C$_6$H$_8$N$_2$O$_2$S in P$\bar{1}$ was studied in r²SCAN+rVV10, where its ΔE$_f$ equals -0.31 eV per atom.

Within r2SCAN, Ga1 Mg1 Pd4 Sc2 in P4/mmm is found to have a bare Drude plasma energy of 5.74 eV, a smallest principal Drude plasma energy ħω_p of 5.63 eV, a lowest plasmon frequency of 12.05 eV, a Q$_{LSP}$ (−ε′/ε″) at 633 nm of 0.42, a solar energy absorption of an opaque layer of 36 % and a light transmittance τ$_v$ of a 10 nm layer of 49 %.

Within r²SCAN+rVV10, RbTlSiS3 in C2/m is found to have a ΔE$_f$ of -1.01 eV per atom.

Within HSE06, Cl3 F1 V2 in C2/m is found to have a calculated bandgap of 4.24 eV.

LaPdAu4 in F-43m was studied in r2SCAN, where its ΔE$_f$ equals -0.54 eV per atom.

Au1 Ho1 in Cmcm was studied in r2SCAN, where its D(E$_F$) with spin-orbit interaction equals 0.63 per eV per atom.

Within r2SCAN, TiCoPd2 in P4/mmm is found to have a magnetization M of 0.21 μ_B/atom.

Within r²SCAN+rVV10, In3 S6 Sb1 in P2$_1$/m is found to have a DOS effective mass m$_d$* of the conduction band of 1.4 mₑ, a conduction-band effective DOS at 300 K of 4e+19 cm⁻³, an energy difference between the first and second conduction bands of 0.00 eV, a valence-band hole effective mass of 2.1 mₑ, a m*$_{DOS}$,h of 3.3 mₑ and an effective density of states in the valence band at 300 K of 1.5e+20 cm⁻³.

Within r2SCAN, Al2 Ir2 Mn2 Ta1 Zr1 in P$\bar{4}$m2 is found to have a 4d orbital population per Zr atom (occupied states) of 3.2, a barycentre of the filled part of the Zr 4d band referenced to the Fermi energy of -3.11 eV, a 5d orbital population per Ta atom (occupied states) of 4.1, a barycentre of the filled part of the Ta 5d band referenced to the Fermi energy of -3.32 eV, a 3d orbital population per Mn atom (occupied states) of 5.7 and a barycentre of the filled part of the Mn 3d band referenced to the Fermi energy of -2.85 eV.

Cl7 Fr1 Hg3 in C2/m was studied in r²SCAN+rVV10, where its m* of holes at 9° from the c-axis equals 2.0 mₑ, its b-axis hole effective mass equals 2.5 mₑ and its hole effective mass m$_h$* at 9° from the (100) normal equals 6.1 mₑ.

Within r2SCAN, Bi1 F1 O1 in Pnma is found to have an average volume of bismuth atoms by Bader partitioning of 17.8 Å^3, an average volume of oxygen atoms by Bader partitioning of 13.9 Å^3 and an average volume of fluorine atoms by Bader partitioning of 13.1 Å^3.

Within r2SCAN, the 189Os Mössbauer spectrum of RaCaOsO6 in P312 is found to have a δ(Os) relative to the ¹⁸⁹Ir source of -2.79 mm/s.

Within r²SCAN+rVV10, Se4 Sn1 Ti1 in P2/m is found to have a 3d orbital population per Ti atom (occupied states) of 2.5, a barycentre of the filled part of the Ti 3d band referenced to the Fermi energy of -2.44 eV, a 5s orbital population per Sn atom (occupied states) of 1.3, a barycentre of the filled part of the Sn 5s band referenced to the Fermi energy of -7.79 eV, a 5p orbital population per Sn atom (occupied states) of 2.1 and a 4p orbital population per Se atom (occupied states) of 4.5.

Within r2SCAN, F4 Zr1 in P$\bar{1}$ is found to have a bulk modulus B$_0$ of 79 GPa.

Within r²SCAN shifted to the HSE06 gap, Cs1 O8 P2 Ta1 in C2/m is found to have a lowest photon energy with direct absorption coefficient α$_{dir}$ ≥ 1 μm⁻¹ of 5.30 eV, a calculated absorption threshold measured from the band-gap energy of 0.18 eV, a lowest photon energy with direct absorption coefficient α$_{dir}$ ≥ 10 μm⁻¹ of 5.47 eV, a direct-transition absorption coefficient α(589 nm) of 0.00 per μm and a photovoltaic efficiency limit of a 0.5 μm film from direct optical transitions of 0.0 %.

Within r²SCAN+rVV10, ordered Cs$_{0.5}$Na$_{0.5}$Sb in Pnma is found to have a D(E$_F$) with spin-orbit interaction of 0.17 per eV per atom.